Simulation summary

crystal & space group & case & theory & remark & result \\
\hline
WGe$_{2}$ (tungsten digermanide) & I4/mmm & (001)-oriented surface, outermost layer Ge, subsurface W & r²SCAN & - & azimuthally averaged tensile surface stress 2.5 N/m \\
cubic Sc2O3 & Ia-3 & interstitial Mg & r²SCAN with HSE06 band edges & further charges may be stable & unpaired-electron count n$_{unp}$ at a net charge of +2 0.00; unpaired-electron count n$_{unp}$ at a net charge of +1 1; unpaired-electron count n$_{unp}$ at a net charge of 0 0.00 \\
matlockite-type barium chloride fluoride & P4/nmm & (101)-oriented surface, outermost layer Cl, subsurface F, from the bulk band edges & HSE & - & electron affinity 1.33 eV \\
CuHg$_{2}$GaTe$_{4}$ & I$\bar{4}$ & (001)-oriented surface, outermost layer CuHg, subsurface 2 Te & r²SCAN+rVV10 & - & WF 5.71 eV \\